First-principles data

- Y3PdZn2 in P4/mmm, under uniaxial strain of -2.4% in the [001] direction: r2SCAN mean strain normal to the load axis 0.761 %
- MgCd2Hg2Te5 in I-4m2, -1% uniaxial strain along [001]: HSE06 mean strain normal to the load axis 0.394 %
- ScInAlN3 in P3m1, under uniaxial strain of -1.2% in the [0001] direction: r2SCAN mean strain normal to the load axis 0.409 %
- Cs5AuO2Te in P4/mmm, +0.75% uniaxial strain along [001]: HSE06 mean strain normal to the load axis -0.221 %
- Al5InP2As4 in P3m1, under uniaxial strain of +1% in the [1-100] direction: HSE06 mean strain normal to the load axis -0.243 %
- FeCoPt5 in R3m, +1% uniaxial strain along [0001]: PBEsol mean strain normal to the load axis -0.257 %
- Cd6S5Te in R3, under uniaxial strain of +0.5% in the [1-100] direction: HSE06 mean strain normal to the load axis -0.174 %
- H2Ca2O3 in P-3m1, under uniaxial strain of -0.8% in the [11-20] direction: r²SCAN+rVV10 mean strain normal to the load axis 0.171 %
- TiPt8 in I4/mmm, -3% uniaxial strain along [110]: r2SCAN mean strain normal to the load axis 1.235 %
- NaMgSb in P4/nmm, under uniaxial strain of -2% in the [110] direction: PBEsol mean strain normal to the load axis 0.648 %
- Ti2Fe3Al in P4/mmm, under uniaxial strain of +2% in the [001] direction: r2SCAN mean strain normal to the load axis -0.435 %
- Zn4InAlO7 in P63/mmc, under uniaxial strain of -0.8% in the [1-100] direction: r2SCAN mean strain normal to the load axis 0.268 %